DFT results

Formula & Space group & System & Theory & Remark & Result \\
\hline
single gas-phase pair of neutral Pd and W atoms & - & ΔE = E$_{pair}$ − ΣE_atom, lowest electronic state identified & scalar-relativistic r²SCAN & not checked against measurements & interaction energy (0.9 Å apart) 392.8 eV; interaction energy (1 Å apart) 236.1 eV \\
(CH3)2NNH2* → N(CH3)2* + NH2* on the Mo/N-terminated β-Mo2N(001) surface & - & - & RPBE//rev-vdW-DF2 & not checked against measurements & reaction energy (each species adsorbed separately) -1.76 eV \\
amorphous InGaZnO_x (In/Ga/Zn molar ratio 2/1/1) & - & O atom (of those within 4 Å) whose 1s level changes most at an O vacancy (charge +2) & LAK ΔSCF on r²SCAN geometries & not checked against measurements; a learned potential made the glass; without the cell's charged background, about 0.2 eV higher per unit of positive charge; some sites aren't minima in HSE06; some sites include a lasting rearrangement of the glass & core-level O 1s binding-energy shift (relative to its element's mean in the defect-free film, mean over the 5 sites where it's bonded to 1 In, 1 Ga and 1 Zn) 0.33 eV \\
amorphous InGaZnO4 & - & 96 O atoms, defect-free, quenched sample 7 & r²SCAN & not checked against measurements; a learned potential made the glass & mean initial-state O 1s binding-energy shift (of the 5 bonded to 2 Ga and 1 Zn, relative to the mean of all) 0.09 eV; mean initial-state O 1s binding-energy shift (of the 7 bonded to 2 In and 1 Ga, relative to the mean of all) -0.07 eV; mean initial-state O 1s binding-energy shift (of the 3 bonded to 2 In and 2 Ga, relative to the mean of all) 0.05 eV; mean initial-state O 1s binding-energy shift (of the 17 bonded to 2 In, 1 Ga and 1 Zn, relative to the mean of all) 0.24 eV; mean initial-state O 1s binding-energy shift (of the 3 bonded to 2 In and 1 Zn, relative to the mean of all) -0.49 eV; mean initial-state O 1s binding-energy shift (of the 3 bonded to 2 In and 2 Zn, relative to the mean of all) 0.02 eV \\
β-Si3N4(0001) with 6.0 NH2 and 6.0 NH per nm² & - & surface N atom (bonded to 2 H and 2 Si; donating 2 H bonds to N; 1.4 Å below the adsorbate-free surface's top heavy atom) beside intact adsorbed TiI4, coverage 0.67 per nm² & r²SCAN ΔSCF on r²SCAN+rVV10 geometries & its lab check passed, but had no case like this; a bond of the surface opens & core-level N 1s binding energy (from the vacuum level of the adsorbate-free surface, calibrated to one measured line) 403.05 eV; core-level N 1s binding-energy shift (relative to the substrate's own line) 2.63 eV; initial-state part of the N 1s shift (relative to the substrate's own line) 2.19 eV; final-state (screening) part of the N 1s shift (relative to the substrate's own line) 0.44 eV \\
H$_2$ on C$_2$H$_5$/Ru(0001) at a precoverage of 3.9 C$_2$H$_5$/nm² & - & A = 1.02 nm² & optB88-vdW//rev-vdW-DF2 & the same calculation in rev-vdW-DF2 missed its lab check on clean surfaces; an adsorbed state may be short-lived; it may split as it lands & change in adsorption energy from the clean surface (positive if weaker) 0.04 eV \\
hydroxylated monoclinic HfO2(-111), with 2.3 terminal OH and 2.3 bridging OH per nm² & - & band of the O-C stretch of CH3 bonded to O (the lower in wavenumber of 2 such; 2 modes per cell) at the reacting site after the step O-H* + Hf(OMe)4 → O-Hf(OMe)3* + MeOH, 1.3 nm² cell & r²SCAN+rVV10 & not checked against measurements; the product may have lower forms & infrared intensity (per cell, field normal to the surface) 25 km/mol \\
gas-phase reaction Ni(dmp)2 → Ni(dmp) + dmp & - & dmp: 3-dimethylaminopropyl & a collision-limit estimate on r²SCAN-D4//PBE0-D3(BJ) & not checked against measurements & log10 of an upper bound on the high-pressure rate constant in s⁻¹ (200 °C) -11.5; log10 of an upper bound on the high-pressure rate constant in s⁻¹ (300 °C) -5.5; log10 of an upper bound on the high-pressure rate constant in s⁻¹ (400 °C) -1.3 \\
an isolated pair of neutral Be and Tl atoms & - & lowest electronic state found & scalar-relativistic r²SCAN & - & energy of the next electron configuration found above the lowest (2 Å apart) 0.33 eV; energy of the next electron configuration found above the lowest (2.2 Å apart) 0.65 eV; energy of the next electron configuration found above the lowest (2.4 Å apart) 0.37 eV \\
amorphous InGaZnO_x (In/Ga/Zn molar ratio 5/1/3) & - & O atom (bonded to 3 In and 1 Zn; 3.06 Å from the defect) at interstitial H (charge +1; as a hydroxyl; nearest metals Zn at 2.4 Å, In at 2.7 Å, Ga at 2.8 Å, In at 2.8 Å and Zn at 3.0 Å) & r²SCAN & not checked against measurements; a learned potential made the glass; without the cell's charged background, about 0.2 eV higher per unit of positive charge; with the core hole its sign may differ & initial-state O 1s binding-energy shift (relative to its element's mean in the defect-free film) 0.13 eV; initial-state O 1s binding-energy shift (relative to the same atom without the defect) 0.02 eV \\
the gas-phase dissociative ionization e⁻ + GeMeI2 → GeMeI + I⁺ + 2 e⁻ & - & - & B2GP-PLYP-D3(BJ)//ωB97X-D3(BJ) & not checked against measurements & thermochemical threshold energy at 0 K 11.80 eV \\
NiAl & Pm-3m & step along [1-10] on the (110) surface, unreconstructed, one layer high, from the vicinal (5 5 -1) surface with terraces 14.3 Å wide, second lowest-energy edge termination in PBEsol at midway chemical potentials, whose least coordinated atom is Ni with 7 neighbours, with 0.5 fewer Al atoms per period than the crystal and its terraces would have & r²SCAN+rVV10 on rescaled PBEsol geometries & this method missed its lab check & step formation energy per period (chemical potentials midway between the pure elements' limits) 971 meV; step formation energy per length (chemical potentials midway between the pure elements' limits) 240.4 meV/Å; step formation energy per period (Ni-rich, at pure Ni's chemical potential) 627 meV; step formation energy per period (Al-rich, at pure Al's chemical potential) 1316 meV \\
zinc-blende Ge$_{0.5}$Si$_{0.5}$ & - & cadmium on the germanium site (Cd$_\text{Ge}$) & HSE & a charge may not be stable & transition level above valence band (0/-1) 0.54 eV; transition level below conduction band (0/-1) 0.56 eV; transition level above valence band (-1/-2) 0.71 eV; transition level below conduction band (-1/-2) 0.38 eV \\
H-covered Si(001)-2×1, with one As atom just under the site & - & reaction H* + H* → H2(g) (recombinative desorption) at neighbouring atoms of two dimers in one row (Si-H and Si-H), 2.36 nm² cell & rev-vdW-DF2//r²SCAN+rVV10 & not checked against measurements & reaction energy (to the separated products) 1.18 eV; reaction energy (to the adsorbed products, before desorption) 1.14 eV; desorption energy of the gaseous product 0.04 eV \\
bixbyite In$_2$O$_3$ & No. 206 & strontium on the indium site (Sr$_\text{In}$), In(S$_6$) site, q = -1, without phonon-carrier scattering, n$_{def}$ = 1e20 cm⁻³ & PBEsol (partly with r²SCAN force constants) + T-matrix and Boltzmann transport & the same calculation in r2SCAN missed its lab check on dopants that give free carriers; the defect's scattering is probably a little low & lattice thermal conductivity at 200 K 19.2 W/(m K); lattice thermal conductivity at 400 K 8.58 W/(m K); lattice thermal conductivity at 600 K 5.80 W/(m K) \\
CH$_2$CC surface species on a Mo$_5$Si$_3$(110) slab with silicon termination & - & - & rev-vdW-DF2 & - & shortest bond from adsorbate C to surface Si 1.79 Å; shortest bond from adsorbate C to surface Mo 2.16 Å; longest C-C bond length within the adsorbate 1.40 Å; C-H bond length within the adsorbate 1.09 Å \\